Crystal; Space group; Method; Result
LuCu2O4; I41/a; DFT (r2SCAN); "m_e* (DOS) 1.6 m0; electron effective density of states (Nc) at 300 K 5.1e+19 per cm³; gap to the next-higher conduction band in the same spin channel 0.49 eV; m_h* 4.8 m0; hole density-of-states effective mass 7.8 m0; effective density of states at the valence band edge at 300 K 5.5e+20 per cm³"
PbBi4S7; Cm; r2SCAN+rVV10; "m_e* (DOS) 0.32 m0; electron effective density of states (Nc) at 300 K 4.5e+18 per cm³; energy difference between the first and second conduction bands 0.21 eV; m_h* 0.90 m0; hole density-of-states effective mass 1.4 m0; effective density of states at the valence band edge at 300 K 4e+19 per cm³"
MnSc2O4; Fd-3m; r2SCAN+U; "m_e* (DOS) 1.7 m0; electron effective density of states (Nc) at 300 K 5.3e+19 per cm³; gap to the next-higher conduction band in the same spin channel 0.00 eV; m_h* 3.7 m0; hole density-of-states effective mass 14 m0; effective density of states at the valence band edge at 300 K 1.4e+21 per cm³"
calcium nitride bromide; R-3m; DFT (r2SCAN); "m_e* (DOS) 1.5 m0; electron effective density of states (Nc) at 300 K 4.4e+19 per cm³; energy difference between the first and second conduction bands 1.37 eV; m_h* 6.1 m0; hole density-of-states effective mass 21 m0; effective density of states at the valence band edge at 300 K 2.4e+21 per cm³"
Ca3BiP; C2/m; r2SCAN+rVV10; "m_e* (DOS) 1.8 m0; electron effective density of states (Nc) at 300 K 5.9e+19 per cm³; energy difference between the first and second conduction bands 0.27 eV; m_h* 0.31 m0; hole density-of-states effective mass 0.39 m0; effective density of states at the valence band edge at 300 K 6e+18 per cm³"
Rb2IClF6; P1; DFT (r2SCAN); "m_e* (DOS) 10 m0; electron effective density of states (Nc) at 300 K 8.2e+20 per cm³; energy difference between the first and second conduction bands 0.27 eV; m_h* 12 m0; hole density-of-states effective mass 16 m0; effective density of states at the valence band edge at 300 K 1.6e+21 per cm³"
scandium(III) sulfide; P-1; DFT (r2SCAN); "m_e* (DOS) 3.7 m0; electron effective density of states (Nc) at 300 K 1.8e+20 per cm³; energy difference between the first and second conduction bands 0.09 eV; m_h* 0.76 m0; hole density-of-states effective mass 1.2 m0; effective density of states at the valence band edge at 300 K 3.5e+19 per cm³"
MgZnSe2; Pnma; r2SCAN+rVV10; "m_e* (DOS) 0.22 m0; electron effective density of states (Nc) at 300 K 2.6e+18 per cm³; energy difference between the first and second conduction bands 0.56 eV; m_h* 0.85 m0; hole density-of-states effective mass 1.6 m0; effective density of states at the valence band edge at 300 K 5.1e+19 per cm³"
C12H16MgO8; P21/c; r2SCAN+rVV10; "m_e* (DOS) 10 m0; electron effective density of states (Nc) at 300 K 8.3e+20 per cm³; energy difference between the first and second conduction bands 0.00 eV; m_h* 45 m0; hole density-of-states effective mass 16 m0; effective density of states at the valence band edge at 300 K 1.6e+21 per cm³"
Rb2Hg3Cl8; C2/m; r2SCAN+rVV10; "m_e* (DOS) 0.66 m0; electron effective density of states (Nc) at 300 K 1.4e+19 per cm³; energy difference between the first and second conduction bands 0.70 eV; m_h* 3.5 m0; hole density-of-states effective mass 7.2 m0; effective density of states at the valence band edge at 300 K 4.9e+20 per cm³"
tin(II) oxide carbodiimide; Pccn; DFT (r2SCAN); "m_e* (DOS) 0.82 m0; electron effective density of states (Nc) at 300 K 1.9e+19 per cm³; energy difference between the first and second conduction bands 0.00 eV; m_h* 0.65 m0; hole density-of-states effective mass 0.67 m0; effective density of states at the valence band edge at 300 K 1.4e+19 per cm³"
RbPd2Se3; R-3m; r2SCAN+rVV10; "m_e* (DOS) 0.75 m0; electron effective density of states (Nc) at 300 K 1.6e+19 per cm³; energy difference between the first and second conduction bands 0.39 eV; m_h* 1.8 m0; hole density-of-states effective mass 6.5 m0; effective density of states at the valence band edge at 300 K 4.1e+20 per cm³"
NbON; C2/m; DFT (r2SCAN); "m_e* (DOS) 3.3 m0; electron effective density of states (Nc) at 300 K 1.5e+20 per cm³; energy difference between the first and second conduction bands 0.14 eV; m_h* 1.2 m0; hole density-of-states effective mass 2.8 m0; effective density of states at the valence band edge at 300 K 1.2e+20 per cm³"
ZrSb4O12; I4/mmm; DFT (r2SCAN); "m_e* (DOS) 0.41 m0; electron effective density of states (Nc) at 300 K 6.6e+18 per cm³; energy difference between the first and second conduction bands 0.67 eV; m_h* 5.2 m0; hole density-of-states effective mass 10 m0; effective density of states at the valence band edge at 300 K 8.3e+20 per cm³"
PbBi2CdO6; R3; DFT (r2SCAN); "m_e* (DOS) 5.5 m0; electron effective density of states (Nc) at 300 K 3.3e+20 per cm³; energy difference between the first and second conduction bands 2.05 eV; m_h* 4.5 m0; hole density-of-states effective mass 14 m0; effective density of states at the valence band edge at 300 K 1.3e+21 per cm³"
Na3Tl2InO6; C2/m; DFT (r2SCAN); "m_e* (DOS) 0.28 m0; electron effective density of states (Nc) at 300 K 3.7e+18 per cm³; energy difference between the first and second conduction bands 3.26 eV; m_h* 3.8 m0; hole density-of-states effective mass 7.5 m0; effective density of states at the valence band edge at 300 K 5.1e+20 per cm³"
AcAs; Fm-3m; r2SCAN+rVV10; "m_e* (DOS) 0.55 m0; electron effective density of states (Nc) at 300 K 1e+19 per cm³; energy difference between the first and second conduction bands 4.02 eV; m_h* 0.38 m0; hole density-of-states effective mass 1.0 m0; effective density of states at the valence band edge at 300 K 2.6e+19 per cm³"
CsSrInBr6; P312; r2SCAN+rVV10; "m_e* (DOS) 0.76 m0; electron effective density of states (Nc) at 300 K 1.7e+19 per cm³; energy difference between the first and second conduction bands 2.67 eV; m_h* 19 m0; hole density-of-states effective mass 16 m0; effective density of states at the valence band edge at 300 K 1.6e+21 per cm³"
C7H14CdN2O11P2; P-1; r2SCAN+rVV10; "m_e* (DOS) 23 m0; electron effective density of states (Nc) at 300 K 2.7e+21 per cm³; energy difference between the first and second conduction bands 0.00 eV; m_h* 6.4 m0; hole density-of-states effective mass 4.5 m0; effective density of states at the valence band edge at 300 K 2.4e+20 per cm³"
SrGeP2; C2/c; DFT (r2SCAN); "m_e* (DOS) 0.95 m0; electron effective density of states (Nc) at 300 K 2.3e+19 per cm³; energy difference between the first and second conduction bands 0.00 eV; m_h* 1.6 m0; hole density-of-states effective mass 3.4 m0; effective density of states at the valence band edge at 300 K 1.6e+20 per cm³"
silver hexafluoroantimonate; P42/mcm; DFT (r2SCAN); "m_e* (DOS) 0.53 m0; electron effective density of states (Nc) at 300 K 9.7e+18 per cm³; energy difference between the first and second conduction bands 1.53 eV; m_h* 6.1 m0; hole density-of-states effective mass 8.5 m0; effective density of states at the valence band edge at 300 K 6.2e+20 per cm³"
Ra2PbO4; I4/mmm; DFT (r2SCAN); "m_e* (DOS) 0.40 m0; electron effective density of states (Nc) at 300 K 6.3e+18 per cm³; energy difference between the first and second conduction bands 3.01 eV; m_h* 1.7 m0; hole density-of-states effective mass 4.9 m0; effective density of states at the valence band edge at 300 K 2.8e+20 per cm³"
Tl2ZrI2Br4; C2/m; r2SCAN+rVV10; "m_e* (DOS) 2.9 m0; electron effective density of states (Nc) at 300 K 1.2e+20 per cm³; energy difference between the first and second conduction bands 0.00 eV; m_h* 1.6 m0; hole density-of-states effective mass 5.0 m0; effective density of states at the valence band edge at 300 K 2.8e+20 per cm³"
Cs4KLiFe2F12; R-3m; r2SCAN+U; "m_e* (DOS) 47 m0; electron effective density of states (Nc) at 300 K 8.2e+21 per cm³; gap to the next-higher conduction band in the same spin channel 0.00 eV; hole density-of-states effective mass 39 m0; effective density of states at the valence band edge at 300 K 6.2e+21 per cm³; energy separation to the next valence band of the same spin 0.00 eV"